Calculated properties

At the r2SCAN ΔSCF on r2SCAN+rVV10 geometries level, an F atom (in F4S, which has no bond to the surface; bonded to S; F-S 1.69 Å; one of 2 alike) of reacted SF6 (split into F4S (with no bond to the surface) and 2 × F (on Si)) on Si0.5Ge0.5(100)-(2×1), with one H on each dimer atom (coverage 0.82 per nm²) (remark: not checked against measurements; one random arrangement of the alloy; other products may be lower) shows a F 1s XPS shift due to initial-state effects, relative to S-bound F in SF6 vapor of -1.76 eV.
At the r2SCAN ΔSCF on r2SCAN+rVV10 geometries level, an F atom (in F4HW; bonded to W; accepting an H bond from O; one of 4 alike) of the adsorbed product of the step O-WF5* + Si2H6 → O-WHF4* + SiH2(SiH3)F (earlier: WF6 binds at O-H and loses F as HF) on α-cristobalite SiO2(101) with 4.9 single silanols per nm² (coverage 0.61 per nm²) (remark: not checked against measurements; the product may have lower forms) shows a F 1s XPS shift due to initial-state effects, relative to W-bound F in WF6 vapor of -1.51 eV.
At the r2SCAN ΔSCF on r2SCAN+rVV10 geometries level, an F atom (in F4Mo; bonded to Mo; one of 3 alike) of reacted MoF6 (split into F4Mo (on Al and O) and 2 × F (on Al)) on pristine α-Al2O3(0001) (coverage 0.73 per nm²) (remark: not checked against measurements; other products may be lower) shows a F 1s XPS shift due to initial-state effects, relative to Mo-bound F in MoF6 vapor of -1.35 eV.
According to r2SCAN ΔSCF, an interstitial F atom adjacent to a Ge vacancy in Ge (at the measured lattice, charge +1, atom: F with 1 Ge at 1.84 Å, part of the defect) (remark: such values missed their lab check, which had only other elements; one k-point can split like atoms by about 0.3 eV) has a F 1s BE shift due to initial-state effects, relative to the F_i defect at q = -1 of 2.03 eV.